Computed values

With r²SCAN, we obtain for a (311)-oriented surface of MoCr (Fd-3m) (3.6 Å thick layer) (remark: doubtful) a vacuum work function of 4.15 eV. With HLE16, we obtain for SrCuNiF6 (C2) a magnetic moment per atom of 0.33 μ_B/atom.